First-principles data

compound	symmetry	functional	remark	ΔHf [eV/atom]
Cu2HgSiSeTe3	Cc	DFT-HSE06	doubtful: it includes the strain energy of another functional's geometry	-0.16
AlCu₂Ni₃	No. 12	DFT-r2SCAN	-	-0.22